Simulation summary

r2SCAN predicts that a neutral vacancy on the Nb sublattice (next to 2 C and 4 N) in orthorhombic Nb2WCN2 (Amm2) (calculated in a cell of 30 atoms) has a density of states N(E) averaged over approximately E_F ± 0.4 eV of 0.199 states/eV per atom.
LAK predicts that a neutral vacancy on the Ca sublattice in hexagonal CaCuP (P63/mmc) (calculated in a cell of 24 atoms) has a density of states N(E) averaged over approximately E_F ± 0.4 eV of 0.189 states/eV per atom.
LDA gives a neutral Al-on-Cu antisite in CoCuAl2 (P4/mmm) (32-atom cell) a density of states N(E) averaged over approximately E_F ± 0.4 eV of 0.449 states/eV per atom, a total spin moment per cell of 0.009 Bohr magnetons and a max. atomic spin moment m_s of 0.001 Bohr magnetons.
r2SCAN predicts that a Te dopant on a P site in cubic BaPtP (P213) (12.5% Te doping) has a density of states N(E) averaged over approximately E_F ± 0.4 eV of 0.385 states/eV per atom.